## Y₂Sc₆AlGaN₁₀ (C2)
HSE06 results
remark: doubtful: the cell and its end members may not have kept one structure
mixing enthalpy with respect to Imm2 YSc₃GaN₅ and Imm2 YSc₃AlN₅: -1.870 meV per atom